With RPBE ΔSCF on r²SCAN+rVV10 geometries, we obtain for an N atom (bonded to H, N and C) of gaseous methylhydrazine (MeNHNH2) (isolated gas-phase molecule) a N 1s BE (vs. E_vac, one-point calibration to experiment) of 405.67 eV and a N 1s binding energy shift relative to N bonded to 3 H in gas-phase NH₃ of 0.15 eV.